1. TiTa5C3 in R3: HSE06 hybrid DFT computed VBM–CBM gap 0.00 eV
2. PbWF6 in Fm-3m: GGA-PBEsol softest optical mode frequency at q = 0 (negative if unstable) -27.18 cm-1
3. NbTa2Ru3 in No. 65: GGA-PBEsol cell volume per atom 15.6 Å³ per atom
4. AgCuGa2Te3S in No. 8, biaxial ε_∥ = +1.5%, (001) plane: HSE06 hybrid DFT computed VBM–CBM gap 0.53 eV
5. ScCuIn in No. 216, constrained to the ScZnIn lattice: r2SCAN meta-GGA room-temperature resistivity 51.8 uOhm cm
6. In3GaP2Sb2 in No. 8: SG4 isotropic shear modulus μ (Hill approximation) 25.91 GPa, VRH Young's modulus 67.22 GPa, ν (Hill average) 0.297, calculated Vickers hardness (empirical relation) 3.912 GPa, longitudinal sound speed in the polycrystalline material 4.108 km s⁻¹, polycrystalline transverse sound velocity 2.207 km s⁻¹
7. TaNi in No. 123, constrained to the TaPt lattice: SevenNet-l3i5 (machine-learned potential) (remark: without LO-TO splitting) ω_max(Γ) 102 cm-1
8. Cd2HgZnSe3S in No. 25, +2.4% biaxial strain parallel to (001), zero out-of-plane strain: DFT-LDA total energy per atom referenced to zero strain 10.93 meV/atom, mean in-plane stress (negative in compression) 2.810 GPa
9. ScInAlN3 in No. 156: GGA-PBEsol ΔH_f -1.01 eV atom⁻¹
10. RbCrF6 in No. 148, biaxial ε_∥ = -1.2%, (0001) plane: HSE06 hybrid DFT softest optical mode frequency at q = 0 (negative if unstable) -207.1 cm-1
11. K2LiP in R3m: PET-OMat-S (machine-learned potential) (remark: doubtful: it relaxed to a cell whose proportions differ from the given one's by over 8%) c44 5.90 GPa, ν (Hill average) 0.191, longitudinal sound speed in the polycrystalline material 3.663 km s⁻¹, polycrystalline transverse sound velocity 2.263 km s⁻¹, θ_D^el 236.4 K
12. Rb3HCl2 in P-3m1: DFT-LDA directional harmonic mean hole mass ⟨1/m_h*⟩⁻¹ 6.271 m₀
13. CdSn2Br6 in No. 12: rVV10 calculated density 4.964 g/cm3, avg. NN distance r_NN 2.851 angstrom, length of lattice vector a 14.77 angstrom, length of lattice vector b 4.212 angstrom, lattice constant c 8.926 angstrom, β (conventional cell) 91.97 °
14. CsTiO6I in No. 149: DSH computed VBM–CBM gap 5.70 eV
15. Ba2SrCu3O6 in No. 12: r2SCAN meta-GGA (remark: without LO-TO splitting) ω_max(Γ) 461 cm-1
16. alpha-titanium in No. 194, sheared by +3.6% between the [0001] and [11-20] axes: HSE03 computed VBM–CBM gap 0.00 eV [lab value: unstrained Ti (P63/mmc): band gap 0 eV (a metal, no gap)]